Calculated properties

With SevenNet-0 (machine-learned potential), we obtain for InGa2AlSb2As2 in Cm (ε_[001] = -1%, uniaxial) an elastic strain energy of 0.456 meV/atom and a longitudinal stress in uniaxial tension (+) or compression (−) of -0.514 GPa.
Calculations on SrAg2PbGe (strontium silver lead germanide) in Imm2 (in the SrAg2GaGe lattice) with PBEsol (remark: without LO-TO splitting) yield a top zone-centre optical mode of 272 cm-1.
Calculations on FeRh2In in P4/mmm (-3% uniaxial strain along [100]) with r²SCAN yield a net spin moment of 1.15 μB/atom.
With LDA, we obtain for Ag4In in C2/m a density of electronic states g(E) within roughly 0.2 eV on either side of the Fermi level of 0.285 states/eV per atom.